crystal & theory & remark & result \\
\hline
TaB(111) [Cmcm]/Gd$_{2}$O$_{3}$(110) [Ia$\bar{3}$] stack & r2SCAN+rVV10 with HSE06 band edges & this method failed a lab check: a barrier's change between two metals on one substrate; 4f levels left out & electron Schottky barrier 1.37 eV; hole Schottky barrier 4.02 eV \\
Sb on BeTe(001) & r2SCAN with HSE06 band edges & this method failed a lab check: a barrier's change between two contacts on one III–V crystal; this method failed a lab check: a barrier's change between two nitrides or other such compounds on Si or Ge & electron Schottky barrier 1.96 eV; hole Schottky barrier 0.452 eV \\
ZrTe$_{2}$(0001) [P$\bar{3}$m1] on a TaN(100) [Fm$\bar{3}$m] substrate & r2SCAN+rVV10 & - & W$_{sep}$ 1.02 J/m^2; shortest interatomic distance across the interface 2.92 Å; contact potential difference Φ(ZrTe$_{2}$) − Φ(TaN) 1.92 eV \\
WS$_{2}$(0001) [P6$_{3}$/mmc]/TlF(001) [Pbcm] junction & r2SCAN+rVV10 with HSE06 band edges & - & valence band offset of WS$_{2}$ with respect to TlF 1.03 eV; conduction band offset of WS$_{2}$ with respect to TlF -0.961 eV \\
LaOI on MoTeSe & r2SCAN+rVV10 with HSE06 band edges & this method failed a lab check: barrier for holes & valence band offset of MoTeSe with respect to LaOI 1.26 eV \\
ZnTe(111)A [F$\bar{4}$3m]/MoS$_{2}$(0001) [P6$_{3}$/mmc] junction, coincidence cell 2 & r2SCAN+rVV10 with HSE06 band edges & - & valence band offset of ZnTe with respect to MoS$_{2}$ 0.910 eV; conduction band offset of ZnTe with respect to MoS$_{2}$ 1.50 eV \\
CuAlO$_{2}$(10$\bar{1}$0) [P6$_{3}$/mmc] on an InP(100) [F$\bar{4}$3m] substrate & r2SCAN+rVV10 & - & shortest interatomic distance across the interface 1.67 Å \\
HoS(100) [Fm$\bar{3}$m] on a MgO(100) [Fm$\bar{3}$m] substrate & r2SCAN+rVV10 & this method failed a lab check: work of separation & W$_{sep}$ 0.520 J/m^2 \\